Calculated properties

rVV10 run on indium gallium sulfide InGa₃S₄ in P3m1, no. 156 finished: min. optical phonon freq. at Γ (imag. as negative) = 23.18 1/cm
PET-MAD-S 1.6+D3(BJ) (machine-learned potential) run on 2H-AgGaO₂ in P6₃/mmc, no. 194, under biaxial strain of -3.6% in the (0001) plane, other dimensions fixed finished: min. optical phonon freq. at Γ (imag. as negative) = 22.78 1/cm
PBEsol run on beta-cristobalite SiO₂ in Fd-3m, no. 227, uniaxial ε_[111] = +2.4%, ε_⊥ = 0 finished: min. optical phonon freq. at Γ (imag. as negative) = -48.18 1/cm
SevenNet-l3i5 (machine-learned potential) run on lead magnesium niobium oxide Pb₃MgNb₂O₉ in P-3m1, no. 164 finished: min. optical phonon freq. at Γ (imag. as negative) = -92.79 1/cm
LDA run on MgCdSe2 in R3m finished: min. optical phonon freq. at Γ (imag. as negative) = 41.82 1/cm
SevenNet-l3i5 (machine-learned potential) run on SnSiO4 in Cmmm, +0.5% biaxial strain in the (010) plane finished: min. optical phonon freq. at Γ (imag. as negative) = 154.1 1/cm
r²SCAN run on Si₂GeSn in P3m1, no. 156, pressurized to 1 GPa finished: min. optical phonon freq. at Γ (imag. as negative) = 56.23 1/cm
PET-OMat-S (machine-learned potential) run on Ta₃V₈W intermetallic in R3m, no. 160 finished: min. optical phonon freq. at Γ (imag. as negative) = 88.68 1/cm
MACE-MPA-0 (machine-learned potential) run on Mg2CdCu3O6 in R32 finished: min. optical phonon freq. at Γ (imag. as negative) = -94.84 1/cm
LDA run on MoSSe in P-6m2, no. 187, -0.75% biaxial strain parallel to (0001) finished: min. optical phonon freq. at Γ (imag. as negative) = 32.87 1/cm
revPBE run on GeSi₃ in P3m1, no. 156 finished: min. optical phonon freq. at Γ (imag. as negative) = 88.66 1/cm
PBE run on calcium cadmium arsenide CaCd₂As₂ in P-3m1, no. 164, -1.5% biaxial strain parallel to (0001) finished: min. optical phonon freq. at Γ (imag. as negative) = 64.47 1/cm
PBEsol run on LaTiO₂Se in P4/mmm, no. 123 finished: min. optical phonon freq. at Γ (imag. as negative) = -143.3 1/cm
PBE+D3(BJ) run on Mo₂SSe₃ in P3m1, no. 156 finished: min. optical phonon freq. at Γ (imag. as negative) = 31.08 1/cm
PBEsol run on ReO3-type WO₃, -4.5% axial strain in the [001] direction finished: min. optical phonon freq. at Γ (imag. as negative) = -344.1 1/cm
PBEsol run on beryllium zinc oxide Be₃ZnO₄ in Pm, no. 6 finished: min. optical phonon freq. at Γ (imag. as negative) = 159.2 1/cm, mean electronic dielectric constant ε_∞ = 3.473, polarization-averaged long-wavelength refractive index = 1.863